Calculated properties

| compound | symmetry | case | method | spin density integrated over the atom's Voronoi cell [electrons] |
|---|---|---|---|---|
| monoclinic HfO2 | P21/c | W on Hf's site next to Zr on Hf's site, charge 0, spin 1, about C1 symmetry, nucleus: Hf with 7 O at 2.04 to 2.24 Å, 3.4 Å from the atom with the most spin | DD-PBE0 on HSE06 geometries | 0.004 |
| 4H-silicon carbide | - | Re-for-Si substitution (Re_Si), 4H polytype, charge +2, spin 1/2, on the quasi-cubic site of Si, about C1 symmetry, nucleus: Si with 4 C at 1.86 to 1.92 Å, 3.11 Å from the atom with the most spin, mean of 3 alike | DD-PBE0 on HSE06 geometries | 0.023 |